DFT results

Formula & Space group & Theory & E$_{form}$ [eV/atom] \\
\hline
Y4SiSb2 & I-42d & r2SCAN+rVV10 & -1.08 \\
Ca2Pd4AlGe3 & P-4m2 & r2SCAN & -0.75 \\
Y3PtGe2 & Pnma & r2SCAN & -1.09 \\
C$_{7}$H$_{7}$MgNO$_{6}$ & C2/c & r2SCAN+rVV10 & -0.84 \\
Y$_{2}$TbRb$_{3}$S$_{6}$ & C2/m & r2SCAN+rVV10 & -2.18 \\
Co$_{2}$Zr$_{3}$Ge$_{3}$ & Cmcm & r2SCAN & -0.70 \\
ordered Mg$_{0.5}$Zn$_{0.5}$Al$_{2}$ & Pmmm & r2SCAN & 0.04 \\
NaPb2PuBr8 & P-1 & r2SCAN+U & -1.48 \\
Fe$_{8}$VZr$_{3}$ & R3m & r2SCAN & -0.14 \\
PuCI & C2/m & r2SCAN+rVV10 & -0.88 \\
Zn$_{2}$Ir$_{4}$ZrGe & P4/mmm & r2SCAN & -0.53 \\
Al$_{2}$ZnZr$_{3}$ & P4/mmm & r2SCAN & -0.41 \\